Calculated properties

DFT-LDA run on (100) tetragonal hafnium(IV) oxide surface, 3.6 Å film finished: electron affinity = 2.55 eV [observed: HfO2 (phase not stated): electron affinity = 2.5 eV]
r²SCAN+rVV10 run on PtSn2S3Se3 in No. 8 finished: volume = 23.2 Å³ per atom
BKS (force field) run on (100) silicon(IV) oxide surface in No. 33, 5.1 Å film (remark: doubtful) finished: surface energy = 1.51 J/m² [observed: SiO2 (amorphous): mean surface energy = 0.26 J/m² (siloxane (Si-O-Si) surface)]
PBE+D3(BJ) run on SnGeSe4 in P2/m, sheet, 2 layers (remark: doubtful) finished: work function = 5.67 eV
SevenNet-l3i5+D3(BJ) (machine-learned potential) run on ordered In0.5Ga0.5Se in No. 186 finished: elastic constant C44 = 6.88 GPa
DFT (r2SCAN) run on Mn2TiB6 in No. 166 finished: density of states within about 0.4 eV of the Fermi level = 0.293 states/eV per atom, spin polarisation near the Fermi level = 31.79 %, largest spin moment on one atom = 2.868 μB
r²SCAN+D3(BJ) run on BiSbTe3 in No. 12, ultrathin sheet, 2 layers finished: mean electron mass = 0.10 electron masses
DFT (PBE) run on Sc3B5As4P4 in No. 6 finished: computed band gap = 0.00 eV
DFT (r2SCAN) run on Al4GeO8 in No. 12 finished: computed band gap = 4.40 eV
r²SCAN+SOC run on Rh2Ru5 in No. 12 (remark: doubtful: it includes the strain energy of another functional's geometry) finished: energy of formation = 0.07 eV per atom
DFT (PBEsol) run on SnScSbTe4, sheet finished: ionization potential = 5.11 eV
PBE+D3(BJ) run on GaAlTeSe in No. 156 finished: volume = 27.3 Å³ per atom
DFT-LDA run on Pt3SnS2Se6 in No. 156, phosphorus replacing selenium (P_Se) (site 6 of 6), 1 in 24 finished: density of states within about 0.4 eV of the Fermi level = 0.179 states/eV per atom
DFT (PBE) run on zinc tin trioxide in No. 12 finished: mean distance from Sn to its 6 nearest neighbours = 2.112 Å
DFT (PBE) run on CSi3 in No. 160, arsenic replacing silicon (As_Si) (next to 3 C), 1 in 21 finished: lattice constant a = 3.481 Å, lattice constant c = 17.50 Å, mean distance from the doped site to its 3 nearest neighbours = 2.421 Å, change in volume per atom = 3.303 %
revPBE run on (11-20) CrNaSe2 surface in No. 166, 7.6 Å film finished: ionization potential = 4.07 eV